When hexagonal RhPdAs(10-10) surface in P-62m (t_film = 22.3 Å) is calculated with DFT (r2SCAN), the average distance from each atom to its closest neighbor is 2.454 Å, the z_max − z_min of the slab's atomic positions is 20.83 Å and the smallest interatomic separation is 2.370 Å.
We ran DFT (PBEsol) on the (101) surface of Fe5Co3Pd2 in P4/mmm (8.1 Å film) and found that its average distance from each atom to its closest neighbor is 2.418 Å, its z_max − z_min of the slab's atomic positions is 7.905 Å and its smallest interatomic separation is 2.318 Å.
When orthorhombic Ta4Pd(010) surface in Fmmm (t_film = 9.0 Å) is calculated with DFT (r2SCAN), the average distance from each atom to its closest neighbor is 2.766 Å, the z_max − z_min of the slab's atomic positions is 6.741 Å and the smallest interatomic separation is 2.727 Å.
When tetragonal Pt8Ga(100) surface in I4/mmm (t_film = 8.3 Å) is calculated with DFT (r2SCAN), the average distance from each atom to its closest neighbor is 2.655 Å, the z_max − z_min of the slab's atomic positions is 6.769 Å and the smallest interatomic separation is 2.593 Å.
When the (110) surface of MnFe2PtNi2 in P4mm (7.4 Å film) is calculated with DFT (PBEsol) (remark: not the ground state), the average distance from each atom to its closest neighbor is 2.447 Å, the z_max − z_min of the slab's atomic positions is 6.173 Å and the smallest interatomic separation is 2.376 Å.
We ran hybrid DFT (HSE06) on trigonal LiGeBiTe3(11-20) surface in P3m1 (t_film = 8.5 Å) and found that its average distance from each atom to its closest neighbor is 2.786 Å, its z_max − z_min of the slab's atomic positions is 7.054 Å and its smallest interatomic separation is 2.710 Å.
We ran DFT (PBEsol) on a (001)-oriented slab of Au3Cu2 (~13 Å slab cut parallel to {111} of the tetragonal parent structure, with Ag occupying the outermost Au sites) and found that its average distance from each atom to its closest neighbor is 2.620 Å, its vertical distance between the top and bottom atoms is 12.17 Å and its nearest-neighbor distance between a substituted site and the rest of the film is 2.604 Å.
We ran DFT (r2SCAN) on the (010) surface of LaFe2C2 in Fddd (6.4 Å film) and found that its average distance from each atom to its closest neighbor is 2.045 Å, its z_max − z_min of the slab's atomic positions is 5.124 Å and its smallest interatomic separation is 1.855 Å.